Calculated properties

At the r2SCAN meta-GGA level, Ba₂S₂Se₂Zr (Pnma) shows a density of 4.28 g/cm³, an energy above competing phases of 146 meV/atom and a cohesive energy of 5.01 eV/atom.
At the r2SCAN meta-GGA level, lutetium digermanate (P2₁) shows a density of 8.36 g/cm³, an energy above competing phases of 91 meV/atom and a cohesive energy of 6.04 eV/atom.
According to r2SCAN meta-GGA, Ni2Sn5 (I4/m) has a density of 7.87 g/cm³, an energy above competing phases of 53 meV/atom, a cohesive energy of 3.72 eV/atom and a states at Fermi level of 0.41 per eV per atom.
According to r2SCAN meta-GGA, N₂SiZr₄ (Cmcm) has a shear modulus of 102 GPa and a Young's modulus of 258 GPa.
At the py-sc-fermi, on r2SCAN+rVV10's energies with HSE06's band edges level, AgCuO₄Sc₂ (R3̄m) (put: acceptor, on: anion, density: 19, kelvin: 700, level: hse06-edges) (remark: for the dopant alone) shows a log10 of the free holes per cm³ at 700 K of 17.4 and a Fermi level at 700 K, above the valence-band top of 0.57 eV.
According to r2SCAN meta-GGA, the (100) surface of ThPaN2 (P4/mmm) has a surface energy of 1.84 J/m².
At the r2SCAN meta-GGA level, O₆Rh₃Tl (P1̄) (remark: the magnetic order is undecided) shows a net magnetic moment of 0.00 μB per atom.
Experimentally, WO2Cl2 (phase not stated) has a formation enthalpy of -780 kJ/mol (298 K). At the r2SCAN+D4 level, tungsten dioxydichloride (Cc) shows a formation energy of -1.81 eV per atom.
According to r2SCAN+rVV10, CeO₄Th (P6₃mc) has a formation energy of -3.96 eV per atom.
At the r2SCAN+rVV10 level, CsFeTe₂ (I4/mcm) shows a density of 5.21 g/cm³, an energy above competing phases of 94 meV/atom and a cohesive energy of 3.26 eV/atom.
According to r2SCAN meta-GGA, ScNbO4 (C2/m) has a formation energy of -3.35 eV per atom.
According to r2SCAN meta-GGA, the (001) facet of La₅NO₂S₄ (C2/m) has a semilocal electron affinity of 3.67 eV and a semilocal ionisation energy of 5.37 eV.